Computed values

Compound	Space group	Case	Method	Remark	Result
CdGa4As4S	R3m	(11-26) surface	r²SCAN	may be polar	surface energy 0.9 J/m^2
Li2TiS3	Fddd	-	r²SCAN	without LO-TO splitting	highest optical phonon frequency at Γ 387 cm⁻¹
AlBe2Ir	Fm-3m, No. 225	-	GGA-PBEsol	-	G-modulus 42 GPa; Young's modulus 118 GPa
Lu2O3	Pbcn	-	G0W0 with the Bethe-Salpeter equation (from r2SCAN)	-	G0W0-BSE energy of the first direct exciton 6.13 eV; computed binding energy of the exciton associated with the optical gap 0.34 eV
(21-32)-oriented CSi3Ti5 surface	P63/mcm, No. 193	-	r²SCAN	-	workfunction 3.7 eV
BiGeInSnTe6	P-3, No. 147	temperature: 900, bands: hse06, carriers: electrons, doping: 19	AMSET without the carriers' screening of phonons (r2SCAN's bands fitted to HSE06's, with spin-orbit coupling)	-	Seebeck coefficient calculated with AMSET at 900 K and an electron concentration of 10¹⁹ cm⁻³ -368 uV/K; (S²σ)_max (n-type, T = 900 K, AMSET) 13.7 μW/(cm K²); (S²σ)_max along the best-performing axis (n-type, T = 900 K, AMSET) 17.2 μW/(cm K²); n-type power factor anisotropy at 900 K (AMSET, best-axis peak over worst-axis value at the same doping) 2.6; maximum figure of merit zT under electron doping at 900 K using an assumed lattice thermal conductivity 0.88
TaNb6Al	Pm-3	(111) surface	r²SCAN	-	workfunction 3.8 eV
(0 0 1)-oriented MgS4ScY surface	Imma, No. 74	-	r²SCAN	-	surface energy 0.6 J/m^2
ordered In0.5Ga1.5O3	Cm, No. 8	-	HSE	-	lattice contribution to the a-axis thermal conductivity at 300 K (HSE06 + BTE) 2.59 W/(m·K); b-axis lattice thermal conductivity at 300 K (HSE06, phonon BTE) 4.29 W/(m·K); BTE-predicted c-direction phonon thermal conductivity κph at 300 K in HSE06 1.90 W/(m·K); phonon mean free path at 50% cumulative lattice thermal conductivity at 300 K (BTE, HSE06) 7.5 nm; isotopically pure mean κL at 300 K (HSE06, BTE) 3.01 W/(m·K); 4ph share of the total scattering rate of heat-carrying phonons at 300 K (HSE06 phonon BTE) 16.6 %
(1 1 0)-oriented tetragonal Si2W surface	-	-	r2SCAN+rVV10	-	surface energy 2.7 J/m^2
ordered ZnSe0.75S0.25	P-43m, No. 215	-	r2SCANh	-	magnetization M 0.0 μB per atom
Tl5IBr8	I-4	-	r2SCAN+rVV10	-	mean atomic volume 34 A^3/atom
Li8N6O20	P21/c, No. 14	-	HSE	-	computed direct gap Eg^dir 1.55 eV
As2Cd3Ga2SSe2	Cm, No. 8	-	DD-r2SCANH with spin-orbit coupling	-	DD-r2SCANH minimum direct gap minus fundamental gap 0.00 eV
NScZr3	Pm-3m, No. 221	-	r2SCAN, from the Fermi surface	-	mean plasma energy ħω_p 3.37 eV
Br3CsTl	Fm-3m, No. 225	-	Boltzmann transport with scattering in proportion to the density of states (r2SCAN's bands fitted to HSE06's, with spin-orbit coupling)	-	undoped Seebeck coefficient at 600 K (scattering rate proportional to the DOS) -498 uV/K; thermoelectric power for 10²¹ electrons/cm³ at 600 K assuming a relaxation time inversely proportional to the density of states 7 uV/K; thermoelectric power for 10²¹ holes/cm³ at 600 K assuming a relaxation time inversely proportional to the density of states 65 uV/K